Calculated properties

compound, space group, theory, ε_2^inter(3 eV), ε_2^inter(5 eV)
BaMg4Ge3, "P4/mmm, no. 123", DFT (r2SCAN), 25, 7.0